## SiC (P6_3/mmc)
PBE+D3(BJ) results
unit cell dimension a: 3.086 Å
lattice constant c: 7.690 Å
ρ_calc: 2.100 g/cc
average nearest-neighbour interatomic distance: 1.782 Å
measured: SiC (α, P63mc): density 3190 kg/m³, or 3.19 g/cm³ (ceramic)

## trigonal Se (P3_221)
PBE+D3 results
theoretical electronic band gap: 0.59 eV
measured: band gap 1.79 eV

## WNbAl6 (C2/m), pressure: 8 GPa
PBE results
density of states within about 0.2 eV of the Fermi energy: 0.396 states/eV per atom

## Sc3BSn (Pm-3m)
LDA results
polycrystalline longitudinal sound velocity: 6.478 km/s
polycrystalline shear wave velocity: 4.055 km/s
θD^el: 499.7 K

## ThGa (Pnma), [001] axis strained uniaxially by +0.75%
PBEsol results
density of states within about 0.4 eV of the Fermi energy: 0.881 states/eV per atom
strain energy: 0.542 meV per atom
longitudinal stress in uniaxial tension (+) or compression (−): 0.912 GPa

## ZrHf2S4Se2 (P3m1), (0001) plane strained biaxially by -0.5%
PBE0 results
theoretical electronic band gap: 1.72 eV

## rock-salt VC (Fm-3m)
optB86b-vdW results
D(EF): 0.568 states/eV per atom
average vF: 4.629 10⁵ m/s

## W2S3Se, sheet, +0.5% uniaxial strain in its plane, at right angles to a shortest lattice vector
HSE06 results
theoretical electronic band gap: 2.42 eV

## HfZrO4 (P-4m2), pressure: 4 GPa
r2SCAN results
remark: doubtful
harmonic average of the effective mass of holes over crystal directions: 1.661 m_e

## Hf4ZrO10 (C2/m)
PBEsol results
minimum distance from Hf to its nearest neighbors: 2.163 Å
longest Hf bond length in the first coordination shell: 2.181 Å

## Mg5ZnO6 (P2/m), -3.6% uniaxial strain along [001], other dimensions held
HSE06@PBE results
theoretical minimum direct band gap: 5.643 eV

## GaB3N2As2 (P3m1), keeping the GaB3N2P2 lattice
PBEsol results
density of states within about 0.2 eV of the Fermi energy: 0.061 states/eV per atom

## Sn3Ge6Si (R3m)
GFN1-xTB (tight binding) results
average volume per atom: 26.4 Å3/atom

## cubic LaAlO3, [001], [110] shear strain component = +2.25%
PET-MAD-S 1.6 (machine-learned potential) results
remark: without LO-TO splitting
highest optical phonon frequency at Γ: 661 cm⁻¹

## SnHgSeTe, sheet
rev-vdW-DF2 results
remark: doubtful
work function: 4.86 eV

## Sc2InN3 (I4/mmm)
PET-OMat-S (machine-learned potential) results
remark: without LO-TO splitting
highest optical phonon frequency at Γ: 559 cm⁻¹